Calculated properties

free-standing (-101) slab of monoclinic (P21/c) Hf$_{0.5}$Zr$_{0.5}$O$_2$ with 8 cation layers, Hf/Zr alternating plane by plane, after adsorption of 3 H$_2$O per side per 35 Å² cell
functional: one-shot HSE06 on r²SCAN+rVV10 orbitals and geometries
remark: not checked against measurements; sensitive to the arrangement of H
ionisation energy change ΔIE from the bare film (bulk band-edge reference, two-face average): -0.36 eV

substrate-free HfO$_2$ film with a thickness of 8 cation layers, cut parallel to the (101) plane of the polar Pca21 crystal, polar axis along c, 1 H$_2$O adsorbed on each surface and 1 H⁺ transferred from the positive to the negative surface per 36 Å² cell
functional: one-shot HSE06 on r²SCAN+rVV10 orbitals and geometries
remark: not checked against measurements; sensitive to the arrangement of H
ionisation energy change ΔIE from the bare film (bulk band-edge reference, two-face average): -0.28 eV

a free-standing (101) film of 4 cation layers cut from anatase (I41/amd) TiO2, 2×1 cell, with 4 H2O taken up on each face per 39 Å² cell
functional: one-shot HSE06 on r²SCAN+rVV10 orbitals and geometries
remark: not checked against measurements; some molecules are loosely bound and turn easily; sensitive to the arrangement of H
ionisation energy change ΔIE from the bare film (bulk band-edge reference, two-face average): -0.13 eV

a free-standing (110) film of 8 cation layers cut from tetragonal (P42/nmc) ZrO2, indexed on a 3.6 × 3.6 × 5.2 Å cell, with 2 H2O taken up on each face per 26 Å² cell
functional: one-shot HSE06 on r²SCAN+rVV10 orbitals and geometries
remark: not checked against measurements; sensitive to the arrangement of H
ionisation energy change ΔIE from the bare film (bulk band-edge reference, two-face average): -2.05 eV